DFT results

At the RPBE//r2SCAN+rVV10 level, the reaction H2O(g) → O(surface) + H2(g) on Ge(111):H (1 ML H on the top Ge atoms) after adsorption of 14.4 O per nm² (1.25 nm^2 surface supercell) (remark: r2SCAN+rVV10 missed its lab check on metals; a rebuilt layer, which a real surface needn't reach) shows a mean reaction energy (from zero up to this coverage) of 0.23 eV.
At the HSE06//r2SCAN+rVV10 level, the reaction N(surface) + 3/2 F2(g) → 3 F(surface) + 1/2 N2(g) on initially bare GaN(10-10), after replacing 1.0 N per nm² by 3 F each (0.99 nm² cell) (remark: not checked against measurements) shows a mean reaction energy (from zero up to this coverage) of -11.60 eV.
According to HSE06//r2SCAN+rVV10, the reaction F(g) → F(surface) on F-covered Si(111) at 10.4 F atoms/nm², starting from the clean (2×2) reconstruction with adatoms and rest atoms (1.53 nm^2 surface supercell) (remark: r2SCAN+rVV10 missed its lab check on metals; a rebuilt layer, which a real surface needn't reach) has a mean reaction energy (from zero up to this coverage) of -5.38 eV.
According to rev-vdW-DF2//r2SCAN+rVV10, the reaction O(g) → O(surface) on 4H-SiC(000-1) surface with every top C atom bearing one H, once 12.2 O/nm² have been adsorbed (0.98 nm^2 surface supercell) (remark: r2SCAN+rVV10 missed its lab check on metals; a rebuilt layer, which a real surface needn't reach; on the hexagonally stacked one of this polytype's two terraces) has a mean reaction energy (from zero up to this coverage) of -6.21 eV.